Compound  Space group  Case  Functional  Remark  Electron effective mass [m₀]  experimental value
Ge3S4Se2  -  atomically thin sheet, in the Sn3S4Se2 lattice  PBEsol  doubtful  0.35  -
moissanite-6H (carborundum)  -  -  optB88-vdW  -  0.53  electron mass 0.69 m_e (6H)
TlGaF6  R-3  -  PBEsol  -  0.53  -
Ga3N2Sb  R32  -  r2SCAN  -  0.53  -
Mg2Pb3S3Se2  R-3m  -  AM05  -  0.28  -
dibarium stannate (Ba2SnO4)  Fddd  -  r²SCAN+D3(BJ)  -  0.43  -
WMoS3Se  -  atomically thin sheet, ΔL/L_0 = +2% along the in-plane direction orthogonal to a shortest lattice vector, other dimensions clamped  mTASK  -  0.34  -
magnesium hexafluorostannate (MgSnF6)  P312  -  PBEsol  -  0.61  -
lanthanum orthochromite (LaCrO3)  R-3c  +3% equibiaxial strain in (10-10)  mBJ  doubtful  1.18  -
SrPbW2O8  I-4  -  r²SCAN+rVV10  -  1.35  -
sodium bismuth disulfide (NaBiS2)  Cmmm  -  PBEsol+D3(BJ)  -  0.13  -
Cd2Al2Te4Se  P-3m1  -  r²SCAN+D3(BJ)  -  0.32  -